| crystal | symmetry | system | observed | method | remark | result |
|---|---|---|---|---|---|---|
| Ga₇N₃As₄ | R3 | - | - | M08-HX | - | calculated widest band gap in the vicinity of the Fermi level 3.915 eV; calculated occupied-unoccupied gap 3.915 eV |
| magnesium mercury zinc telluride (MgHg₂Zn₂Te₅) | I4̄m2 | substitutional Al impurity at the Mg site (Al_Mg), 1 in 5 | - | HSE | - | calculated widest band gap in the vicinity of the Fermi level 0.971 eV; calculated occupied-unoccupied gap 0.000 eV |
| PtS2 | Fd-3m | neutral S vacancy, 24-atom cell | undoped PtS2 (P-3m1): band gap = 0.95 eV (layer-type structure) | DD-r²SCANH | - | calculated widest band gap in the vicinity of the Fermi level 1.002 eV; calculated occupied-unoccupied gap 1.002 eV |
| MgZn₇S₇Te | P1 | substitutional In impurity at the Zn site (In_Zn) (site 3 of 7), 1 in 14 | - | HSE | - | calculated widest band gap in the vicinity of the Fermi level 1.514 eV; calculated occupied-unoccupied gap 0.000 eV |
| YTiNO₂ | I2₁2₁2₁ | neutral O interstitial (Oᵢ), 40-atom cell | - | vdW-DF-cx | - | calculated widest band gap in the vicinity of the Fermi level 1.248 eV; calculated occupied-unoccupied gap 1.248 eV |
| nickel manganese oxide (NiMn₂O₄) | Imma | - | - | HSE | - | calculated widest band gap in the vicinity of the Fermi level 1.293 eV; calculated occupied-unoccupied gap 1.293 eV; maximum site-projected spin moment 4.437 μ_B |
| barium zinc oxide (Ba₂ZnO₃) | C2/c | substitutional Na impurity at the Ba site (Na_Ba) (site 2 of 2), 1 in 8 | - | PBE0-1/3 | doubtful: the run may have ended in a false, metastable or unconverged electronic or spin state | calculated widest band gap in the vicinity of the Fermi level 3.721 eV; calculated occupied-unoccupied gap 0.000 eV |
| Cd3Ga2GeO8 | Cm | neutral O vacancy (site 5 of 8), 28-atom cell | - | BEEF-vdW | - | calculated widest band gap in the vicinity of the Fermi level 0.832 eV; calculated occupied-unoccupied gap 0.832 eV |